Computed values

| Crystal | System | Method | Remark | Result |
|---|---|---|---|---|
| gas-phase release of a singly charged chlorine cation from InCl2(AsH3)⁺ to form InCl(AsH3) | - | ωB97M-V//ωB97X-D3(BJ) | not checked against measurements | dissociation energy at 0 K 8.04 eV |
| gaseous SiH2Me | name: dihydrido(methyl)silicon | ωB97X-D3(BJ) | - | Si-H distance (center to ligand) 1.489 Å; Si-C distance 1.878 Å; C-Si-H angle 111 degrees; H-Si-H angle 109 degrees |